bare W(110), reaction WF6 → WF5* + F* at a full inhibitor layer of butanethiol (bound by BuSH → C4H9S* + ½ H2; 6.1 per nm²), less one molecule per cell,, 1.48 nm² cell by rev-vdW-DF2//r2SCAN+rVV10 (remark: not checked against measurements; a lower path may exist; the inhibitors move aside, over an unknown barrier; the reference layer relaxed to a lower form; the top may be a constrained point on the way into the layer) -> saddle-point energy relative to the isolated reactants -0.46 eV, inhibitor-induced shift in transition-state energy (inhibited minus uninhibited surface, each at its best site) 1.11 eV
amorphous SiO2 with 4.1 OH per nm², reaction O-H* + Ru(EtCp)2 → O-Ru(EtCp)* + EtCpH (Ru(EtCp)2 = bis(ethylcyclopentadienyl)ruthenium) at a full inhibitor layer of (tert-butyl)(dimethylamino)dimethylsilane (bound by SiMe2(tBu)(NMe2) + H* → SiC6H15* + C2H7N; 2.1 per nm²), 1.45 nm² cell by HSE06-D3(BJ)//r2SCAN+rVV10 (remark: not checked against measurements; an unconfirmed saddle; one patch of a glass that a learned potential made; the slab has a lower form) -> saddle-point energy relative to the isolated reactants 1.80 eV, reaction barrier from the adsorbed state 2.68 eV
non-crystalline HfO2 with 6.7 surface OH groups per square nanometer, reaction O-H* + Hf(NMe2)4 → O-Hf(NMe2)3* + HNMe2 (Hf(NMe2)4 = tetrakis(dimethylamido)hafnium) at a full inhibitor layer of octylphosphonic acid (bound by OctPO3H2 + OH* → PC8H17O3* + H* + H2O; 5.0 per nm²), in-plane cell area 1.19 nm² by HSE06-D3(BJ)//r2SCAN+rVV10 (remark: not checked against measurements; from a constrained structure, not a true saddle; one patch of a glass that a learned potential made; the reference layer relaxed to a lower form) -> saddle-point energy relative to the isolated reactants 15.30 eV, reaction barrier from the adsorbed state 15.90 eV, inhibitor-induced shift in transition-state energy (inhibited minus uninhibited surface, each at its best site) 17.35 eV
bare Ru(0001), reaction Mn(EtCp)2 → C14H17Mn* + H* (by C-H scission; Mn(EtCp)2 = bis(ethylcyclopentadienyl)manganese), 1.01 nm² cell by RPBE//r2SCAN+rVV10 (remark: r2SCAN+rVV10 missed its lab check on barriers; crowded by its periodic images; the gas's spin state is unsure) -> saddle-point energy relative to the isolated reactants -0.57 eV